DFT (r2SCAN) run on amorphous InGaZnO4 of low density (4.75 g/cm³), O atom (bonded to 2 In and 1 Zn; 2.94 Å from the defect) at an O vacancy holding two H (charge +2; as one H on metal and a hydroxyl; the missing O was bonded to 2 In, 1 Ga and 1 Zn; nearest metals Zn at 2.0 Å, Ga at 2.1 Å, In at 2.6 Å, In at 2.7 Å and Ga at 3.3 Å) (remark: such values missed their lab check; a learned potential made the glass) finished: nuclear quadrupole coupling constant C_Q of ¹⁷O = 5.66 MHz, η (EFG) = 0.37
LAK on r2SCAN geometries run on amorphous In-Ga-Zn-O (In:Ga:Zn = 3:1:2), O atom (bonded to 3 In and 1 Zn; 2.43 Å from the defect) at interstitial H (charge +1; as a hydroxyl; nearest metals In at 2.6 Å, In at 2.7 Å, In at 2.8 Å, Ga at 2.8 Å and In at 2.9 Å) (remark: such values missed their lab check; a learned potential made the glass) finished: nuclear quadrupole coupling constant C_Q of ¹⁷O = -2.55 MHz
HSE06 on r2SCAN geometries run on amorphous indium gallium oxide with an atomic In:Ga ratio of 3:1, O atom (bonded to 2 In and 1 Ga; 3.54 Å from the defect) at interstitial H (charge +1; as a hydroxyl; nearest metals In at 2.6 Å, In at 2.7 Å, In at 2.8 Å, In at 2.9 Å and In at 3.0 Å) (remark: such values missed their lab check; a learned potential made the glass; includes a lasting rearrangement of the glass) finished: nuclear quadrupole coupling constant C_Q of ¹⁷O = 5.55 MHz